## (10-10)-oriented Fe3 Hf2 Si1 surface (P63/mmc)
r2SCAN results
surface energy γ: 2.63 J/m2

## Mn2Fe5Al (P4/mmm), (113) surface
r2SCAN results
surface energy γ: 2.36 J/m2

## (100)-oriented palladium monotelluride surface (P42/m)
r²SCAN+rVV10 results
surface energy γ: 0.68 J/m2

## (101)-oriented Ag8 Ga7 S8 Sb1 Se8 surface (P1)
r2SCAN results
surface energy γ: 0.31 J/m2

## (001)-oriented Pt2 Ta1 surface (Cmcm)
r2SCAN results
surface energy γ: 1.96 J/m2

## CuAl3P2Se2 (P-4m2), (001) surface
r2SCAN results
remark: may be polar
surface energy γ: 1.22 J/m2

## (10-11)-oriented As1 Nb1 O24 P6 Sn2 surface (R3)
r2SCAN results
surface energy γ: 1.08 J/m2

## ZnAs (Pbca), (001) surface
r²SCAN+rVV10 results
surface energy γ: 0.71 J/m2

## (110)-oriented Ag1 Pd1 Y1 surface (Pmma)
r2SCAN results
remark: perhaps lowered by a distortion
surface energy γ: 0.97 J/m2

## (011)-oriented Mg2 Na2 O3 surface (P21/c)
r2SCAN results
surface energy γ: 1.05 J/m2

## (100)-oriented Al4 Ca1 Ni1 surface (Cmcm), NSP calculation
r2SCAN results
surface energy γ: 1.34 J/m2

## (211)-oriented Cd3 Cu1 Se16 Zn12 surface (I-43m)
r2SCAN results
surface energy γ: 0.53 J/m2